* amorphous Si$_{3}$N$_{4}$ with NH$_{2}$ and NH surface densities of 4.3 and 4.3 nm⁻², etch step (*N)2(*NH)SiF + HF(g) + H2O(g) → (*N)2SiF2 + *NH2 + H2O(g) (HF breaking the Si-N back bond (to *NH), with H2O as the proton's relay), at the Si atom initially bonded to one F (1.61 Å) and three N (1.70, 1.78, 1.82 Å), 1.70 Å bond cleaved, 1.16 nm² surface cell: HSE06-D3(BJ)//r²SCAN+rVV10 (remark: not checked against measurements; one patch of a glass that a learned potential made; one site of one small amorphous model; the surface is metastable, as it has a lower form) simultaneous adsorption energy of both reactant molecules (below zero when bound) -1.60 eV
* hydroxylated α-cristobalite SiO$_{2}$(101) with 4.9 single silanols per nm², etch step (*O)2SiF2 + HCl(g) + H2O(g) → (*O)SiClF2 + *OH + H2O(g) (HCl breaking the Si-O back bond, with H2O as the proton's relay; once the site has reacted with 1 HF), 1.63 nm^2 surface supercell: RPBE//r²SCAN+rVV10 (remark: not checked against measurements; a proton is already shared or passed in the adsorbed state) joint adsorption energy of both molecules prior to reaction, with negative values for bound states -0.35 eV
* (2×1)-reconstructed Si(100) with OH/H-capped dimers (one of each per dimer), every OH on the same side of the row, etch step (*Si)2(*SiH)Si(OH) + HF(g) + HF(g) → (*Si)2(*SiH)SiF + HF(g) + H2O(g) (HF replacing OH, with a second HF as the proton's relay), 1.18 nm^2 surface supercell: ωB97M-V//r²SCAN+rVV10 (remark: not checked against measurements; the surface is metastable, as it has a lower form) joint adsorption energy of both molecules prior to reaction, with negative values for bound states -1.33 eV
* a-Si$_{2}$N$_{2}$O with coverages of 1.7 nm⁻² for NH$_{2}$, 3.4 nm⁻² for OH and 3.4 nm⁻² for NH, etch step (*N)(*O)2Si(NH2) + HF(g) + H2O(g) → (*N)(*O)2SiF + H2O(g) + NH3(g) (HF replacing NH2, with H2O as the proton's relay), Si site with initial bond lengths Si-O 1.63, 1.64 Å and Si-N 1.71, 1.72 Å, breaking the 1.71 Å bond, 1.18 nm² cell: RPBE//r²SCAN+rVV10 (remark: not checked against measurements; one patch of a glass that a learned potential made; one site of one small amorphous model; the surface is metastable, as it has a lower form) simultaneous adsorption energy of both reactant molecules (below zero when bound) -0.91 eV
* slab of Si$_{0.5}$Ge$_{0.5}$(100) with OH and H bonded to the Si and Ge atoms of each dimer, respectively, on alternating sides of the row, etch step (*GeH)(*Si)2Si(OH) + HF(g) + HF(g) → (*GeH)(*Si)2SiF + HF(g) + H2O(g) (HF replacing OH, with a second HF as the proton's relay), reacting Si initially bonded to O (1.66 Å), Si (2.35 Å), Si (2.36 Å) and Ge (2.47 Å), breaking the 1.66 Å bond, cell area 1.22 nm²: r²SCAN+rVV10 (remark: not checked against measurements; one random arrangement of the alloy) simultaneous adsorption energy of both reactant molecules (below zero when bound) -1.46 eV, E(separated products) − E(separated reactants) -0.40 eV, energy of the adsorbed products relative to the separated reactants -1.26 eV, total desorption energy of the two gaseous products 0.86 eV
* H-Ge(110) surface with each top Ge atom singly terminated, etch step (*Ge)(*GeH)2GeH + HF(g) + H2O(g) → (*GeH)2GeHF + *GeH + H2O(g) (HF breaking the Ge-Ge back bond, with H2O as the proton's relay), supercell cross-section 1.36 nm²: r²SCAN+rVV10 (remark: not checked against measurements) simultaneous adsorption energy of both reactant molecules (below zero when bound) -0.71 eV, E(separated products) − E(separated reactants) 0.20 eV, energy of the adsorbed products relative to the separated reactants 0.10 eV, desorption energy E$_{des}$ of the volatile product 0.10 eV
* amorphous Al2O3 with 7.2 F per nm², etch step *AlF + *O + HF(g) + HF(g) → *AlF-F + *O-H + HF(g) (HF splitting its H-F bond over AlF and O, with a second HF as the proton's relay), at a site with one Al that starts bonded to F at 1.78, O at 1.80, O at 1.88, O at 1.88 and O at 1.88 Å, 1.11 nm² cell: rev-vdW-DF2//r²SCAN+rVV10 (remark: not checked against measurements; one patch of a glass that a learned potential made; one site of one small amorphous model; the surface is metastable, as it has a lower form) simultaneous adsorption energy of both reactant molecules (below zero when bound) -2.00 eV, E(separated products) − E(separated reactants) -1.02 eV, energy of the adsorbed products relative to the separated reactants -1.83 eV
* 4H-SiC(0001) slab whose top-layer Si atoms are each capped with a single H, etch step (*C)SiF3 + HF(g) + H2O(g) → *CH + H2O(g) + SiF4(g) (HF breaking the last Si-C back bond, with H2O as the proton's relay; once the site has reacted with 2 HF), supercell cross-section 0.98 nm²: RPBE//r²SCAN+rVV10 (remark: not checked against measurements; on the hexagonally stacked one of this polytype's two terraces) simultaneous adsorption energy of both reactant molecules (below zero when bound) -0.31 eV